First-principles data

formula  case  functional  remark  result
clean AlN(101̄0)  surface Al atom (bonded to 3 N, and to Cl of the adsorbate; level with the adsorbate-free surface's top heavy atom) beside reacted MoO2Cl2 (split into ClMoO2 (on Al and N) and Cl (on Al)), θ = 1.08 nm⁻²  r²SCAN on r²SCAN+rVV10 geometries  other products may be lower  Bader charge on Al in the ground state 2.40 e; Bader charge on Al in the core-hole state, including the charge of the hole 2.65 e
InGaZnO₄ (amorphous, low density, 4.75 g/cm³)  Ga atom (bonded to 4 O at 1.80 to 1.89 Å), defect-free, melt-quenched sample 6  LAK on r²SCAN geometries  such values missed their lab check; a learned potential made the glass  gallium-71 quadrupolar coupling C_Q -21.3 MHz